Computed values

non-crystalline In-Ga oxide of metal composition In:Ga = 2:1, In atom (bonded to 5 O; 3.68 Å from the defect) at an O vacancy (charge +2; the missing O was bonded to 4 In; nearest metals In at 2.2 Å, In at 2.3 Å, In at 2.3 Å, In at 2.5 Å and In at 3.6 Å)
functional: LAK on r2SCAN geometries
remark: such values missed their lab check, which had only other elements; a learned potential made the glass; the sign means little, as η is near 1
¹¹⁵In quadrupole coupling C_Q (eQV_zz/h): -236 MHz

ZnS (zinc sulfide) (F-43m), substitutional Sc on the Zn site at the (111) intrinsic stacking fault, in the q = +1 charge state
functional: r²SCAN
Q_Bader(Sc), site nearest the fault plane: 1.85 e
d_min(Sc–X) at the site nearest the fault plane, X = any neighboring atom: 2.441 Å
Bader charge of Sc far from the fault: 1.85 e
nearest-neighbor distance of Sc far from the fault: 2.44 Å

otherwise H-covered GaN(0001), reaction H2O(g) + Cl* → OH* + HCl(g) (exchange with a surface group; the molecule's H atom bonds to the surface group's Cl atom, and the rest of the molecule stays on the surface) at a surface Ga atom, H on three top atoms in four, a neighbouring Ga bears H, 1.05 nm² cell
functional: rev-vdW-DF2//r2SCAN+rVV10
remark: not checked against measurements
adsorption energy of the reactant before it reacts (negative values mean binding): -1.42 eV
E_rxn (separated products vs. separated reactants): 0.81 eV

GeSe (amorphous), reaction Ge-Se + H2O → Ge-OH + H-Se of one molecule with one Ge-Se bond, at one 2.43 Å bond picked for a low transition state, with the attacked Ge bonded to 2 Se and 2 Ge, and the leaving Se to 2 Ge at an angle of 94° to the bond, in the product
functional: r2SCAN+rVV10
remark: a learned potential made the glass
net atomic charge on the attacked Ge (Bader): 0.76 e
q_Bader(leaving Se): -0.19 e
Bader charge on the O atom of the molecule: -1.29 e
AIM charge on the hydrogen atom being transferred: -0.04 e

amorphous Ga-Zn oxide (Ga:Zn = 1:2), O atom (bonded to 2 Ga and 1 Zn; 3.23 Å from the defect) at interstitial H (charge +1; as a hydroxyl; nearest metals Ga at 2.3 Å, Zn at 2.4 Å, Ga at 2.4 Å, Ga at 2.6 Å and Zn at 2.7 Å)
functional: LAK on r2SCAN geometries
remark: such values missed their lab check; a learned potential made the glass
¹⁷O C_Q: 5.32 MHz

amorphous 5:1:6 indium-gallium-zinc oxide, random O atom, no defects introduced
functional: r2SCAN with a full core hole
remark: such values missed their lab check; a learned potential made the glass
centroid of the O K-edge X-ray absorption spectrum from 528 to 548 eV, broadened by 1 eV, aligned to the experimental peak of ZnO and averaged over the 10 O sites coordinated by 3 In and 1 Zn: 538.28 eV
O K-edge XAS centroid (528–548 eV, 1 eV broadening, calibrated to the measured ZnO peak, averaged over the 3 O sites bonded to 4 In): 538.34 eV
mean O K-edge centroid energy for O bonded to 1 In, 1 Ga and 2 Zn (5 sites, 528–548 eV window, 1 eV broadening, calibrated against the experimental ZnO peak): 538.51 eV
centroid of the O K-edge X-ray absorption spectrum from 528 to 548 eV, broadened by 1 eV, aligned to the experimental peak of ZnO and averaged over the 3 O sites coordinated by 1 In and 2 Zn: 538.42 eV
centroid of the O K-edge X-ray absorption spectrum from 528 to 548 eV, broadened by 1 eV, aligned to the experimental peak of ZnO and averaged over the 7 O sites coordinated by 1 In and 3 Zn: 538.59 eV
O K-edge XAS centroid (528–548 eV, 1 eV broadening, calibrated to the measured ZnO peak, averaged over the 3 O sites bonded to 4 Zn): 538.64 eV

SiO2 on GaN(1-100), Ga atom (bonded to 1 H at 1.54 Å and 3 N at 1.96 to 2.01 Å; bonded to the added H; 0.7 Å into the GaN from the interface) at an N vacancy with added 2 H (charge +1; 0.3 Å into the amorphous SiO2 from the interface) in a stack
functional: PBEsol ΔSCF on HSE06 geometries
remark: atoms' shifts narrowly missed their lab check; one small model of the interface; atoms move off their sites; a lower structure may be missing
Ga 2p CLS vs. the mean BE in the defect-free GaN interior: 0.25 eV
Ga 2p core-level shift in the initial-state approximation, relative to the average for atoms inside the GaN in the absence of the defect: 0.12 eV
ΔEB(Ga 2p), final-state component, referred to the average line inside the GaN in the defect-free structure: 0.13 eV

the gas-phase insertion SnCl2 + SiHCl → Sn(SiHCl2)Cl
functional: ωB97M-V//ωB97X-D3(BJ)
ΔrH(298 K): -145.3 kJ/mol
ΔG of reaction at 100 °C and 1 bar: -84.8 kJ/mol
ΔG of reaction at 200 °C and 1 bar: -67.6 kJ/mol
ΔG of reaction at 300 °C and 1 bar: -50.4 kJ/mol
ΔG of reaction at 400 °C and 1 bar: -33.2 kJ/mol

amorphous hydrogenated silicon carbide (a-SiC:H) containing 42 at.% hydrogen (Si₄₀C₄₄H₆₀ model), reaction Si-H + CH3OH → Si-OCH3 + H2 of one molecule with one Si-H bond, minimum from a search over such bonds
functional: r2SCAN+rVV10
remark: barely checked against measurements; the glass is a bond-switching model; probably about 0.2 eV too low, to judge by coupled cluster on molecules
ETS (vs. free gas + empty glass): 1.08 eV

non-crystalline In-Ga oxide of metal composition In:Ga = 1:5, Ga atom (with a share of the trapped electrons; neighbours O at 1.93, 1.94 and 2.00 Å; nearest metal Ga at 2.41 Å; 2.58 Å from the defect) at interstitial H (charge -1; as a hydroxyl; nearest metals Ga at 2.3 Å, Ga at 2.5 Å, Ga at 2.6 Å, Ga at 2.7 Å and Ga at 2.9 Å)
functional: r²SCAN
remark: such values missed their lab check; a learned potential made the glass; metals trap two of the electrons, and in HSE06 such forms are almost never as stable as charge +1; includes a lasting rearrangement of the glass
quadrupole interaction constant C_Q of the ⁷¹Ga nucleus: -27.5 MHz
quadrupolar asymmetry: 0.28

Mo₂C (molybdenum carbide) (Pbcn), Fᵢ diffusion
functional: PBEsol on rescaled r2SCAN geometries
remark: not checked against measurements
classical energy barrier to three-dimensional migration (no ZPE): 1.93 eV
Em for 3D diffusion (incl. r2SCAN ZPE): 1.95 eV

a-InGaZnO₄ obtained at a quenching rate of 3 K ps⁻¹, O atom (bonded to 1 In, 1 Ga and 1 Zn; 3.03 Å from the defect) at interstitial H (charge -1; as a hydroxyl; nearest metals Ga at 2.4 Å, Ga at 2.4 Å, Zn at 2.6 Å, Ga at 3.2 Å and Ga at 3.3 Å)
functional: LAK on r2SCAN geometries
remark: such values missed their lab check; a learned potential made the glass; it may ionize in a larger cell; metals trap two of the electrons, and in HSE06 such forms are almost never as stable as charge +1
¹⁷O C_Q: 4.63 MHz

amorphous GaF3, top Ga atom (originally bonded to 5 F) carrying 3 Me2amd (the surface has 3 F fewer; Me2amd = N,N'-dimethylacetamidinate), 1.39 nm² cell
functional: r2SCAN+rVV10
remark: a state may be metastable; crowded by its periodic images; one site of one small amorphous model
Ga Bader charge: 1.85 e
total net charge on the ligands (Bader): -1.22 e
outward relaxation of the Ga atom: 1.91 Å
shortest bond distance from the Ga atom to the surface: 1.92 Å
number of remaining Ga–surface bonds: 1

reaction Al(CH3)2Cl* → Al(CH3)2* + Cl* on Al/Sc-terminated Al3Sc(111) precovered with 2.5 (MeCp) per nm², surface cell area 2.03 nm²
functional: optB88-vdW//rev-vdW-DF2
remark: the same calculation in rev-vdW-DF2 missed its lab check on clean surfaces' barriers; the surface itself rearranges; the layer rearranges into a higher form than its reference, and a lower one may exist; may include a further rebuilding of the surface
forward barrier Ea,fwd, referenced to the adsorbed reactant: 0.36 eV
saddle-point energy with respect to the gaseous reactant: -0.65 eV

wet-etch step cleaving the Si-H bond of Si(GeH₃)₃-H (SiGe cluster model) with OH⁻ and N(CH₃)₄⁺ in water, 3 more waters included explicitly, 1 mol dm⁻³ etchant with its components already associated, proceeds associatively
functional: ωB97M-V/SMD//B3LYP-D4
remark: this method missed its lab check
ΔE_elec of the reactant complex vs. separated reactants: -31.3 kJ/mol
electronic energy of the first saddle point (Si–O bond formation) measured from the separated reactants: -21.4 kJ/mol
Eel(adduct intermediate) − Eel(separated reactants): -45.0 kJ/mol
electronic energy of the second transition state (Si–H bond breaking with hydrogen transfer) with respect to the isolated reactants: 31.3 kJ/mol
electronic energy of the post-reaction complex with respect to the separated reactants: -97.6 kJ/mol

BSG oxide with a 4:15 B-to-Si atomic ratio (simulation cell Si₃₀B₈O₇₂), reaction B-O + HCl → B-Cl + H-O of one molecule with one B-O bond, single representative site, bond length 1.36 Å, bond angle 149° at the leaving O, nearest neighbors 3 O for the attacked B and 1 B and 1 Si for the leaving O
functional: rev-vdW-DF2 on r2SCAN+rVV10 geometries
remark: barely checked against measurements; the glass is a bond-switching model; probably about 0.2 eV too low, to judge by coupled cluster on molecules; the attacked bond doesn't fully break
ETS (vs. free gas + empty glass): 0.85 eV
barrier to reaction from the molecule's energetically most favourable state beside the bond: 1.06 eV